{"compound": "Th2SbN2", "space_group": "Cmce", "expt.": "Th2SbN2 ((Na0.25Bi0.75)2O2Cl type, I4/mmm): density = 9.17 g/cm³ (X-ray density)", "method": "DFT (PBE)", "volumetric mass density [g/cm³]": 8.76, "energy above the convex hull of competing phases [meV atom⁻¹]": -182, "energy of cohesion [eV atom⁻¹]": 6.69}
{"compound": "cubic ScTiCu4", "space_group": "No. 216", "method": "DFT (r2SCAN)", "calculated VBM–CBM gap [eV]": 0.00}